Calculated properties

Compound	Symmetry	System	Functional	Result
Al3InP2As2	Pmm2	-	HSE06	calculated smallest direct gap 2.027 eV
CsTlCu2Br3Cl	P1, triclinic	-	PET-MAD-S 1.6 (machine-learned potential)	volume 33.9 Å³ per atom
Cs2Na2OIBr	I4mm, tetragonal	-	HSE06	electron effective mass 0.35 electron masses
Mg2HgZnTe2S2	Fmm2, orthorhombic	-	r2SCAN	calculated band gap 1.35 eV
Al3NPAs	Imm2, orthorhombic	-1% equibiaxial strain in (001)	revTPSS	energy relative to the unstrained cell 1.524 meV/atom; mean in-plane stress, positive in tension -1.435 GPa
Ba2SrAu3O6	C2/m	-	PBEsol	bulk modulus 55 GPa
Y2ScGa6	P6/mmm	-	r2SCAN	formation energy -0.71 eV per atom
VPtAl2	P4/mmm, tetragonal	-	vdW-DF2	lowest optical phonon at the zone centre (negative if imaginary) 107.2 cm⁻¹